hydroxylated hexagonal La2O3(0001), with 10.0 OH per nm², surface O atom (bonded to H and 2 La, and to Hf of the adsorbate; donating an H bond to O; 0.1 Å above the adsorbate-free surface's top heavy atom; one of 2 alike) beside the adsorbed product of the step O-H* + HfCl4 → O-HfCl3* + HCl, coverage 0.83 per nm²
functional: r2SCAN on r2SCAN+rVV10 geometries
remark: one of several forms of this termination; the surface is metastable, as it has a lower form; the product may have lower forms
O Bader charge (ground state): -1.35 e
peak-to-peak variation of the initial-state oxygen 1s shift among like atoms: 0.33 eV

amorphous InGaZnO4 with a low mass density of 5.53 g cm⁻³, Ga atom (bonded to 4 O; 3.74 Å from the defect) at interstitial H (charge +1; as a hydroxyl; nearest metals Zn at 2.5 Å, Ga at 2.5 Å, Zn at 2.5 Å, Ga at 2.7 Å and Zn at 3.0 Å)
functional: HSE06 on r2SCAN geometries
remark: such values missed their lab check; a learned potential made the glass
NQCC C_Q for Ga-71: 22.3 MHz

diffusion of the Ge interstitial or interstitialcy along the Σ5 (210)[001] symmetric tilt grain boundary in diamond-cubic Si, charge 0
functional: DD-PBE0
remark: not checked against measurements
change in defect formation energy on segregation from bulk Si (negative values favour segregation): -1.37 eV

O vacancy near the amorphous ZrO2/amorphous Al2O3 interface, 5.4 Å into the amorphous ZrO2 from interface 1, at a site bonded to 3 Zr
functional: HISS
remark: one site in one model; a metastable level in HSE06; the glass itself may hold the carrier; a lower structure may be missing; the same calculation in HSE06 missed its lab check
thermodynamic charge-state transition energy (+2/+1) measured from the valence band top of amorphous ZrO2: 4.86 eV